Simulation summary

crystal	symmetry	functional	net spin moment [μB per atom]
tetragonal NiCo3Al2	#123	PBEsol	0.38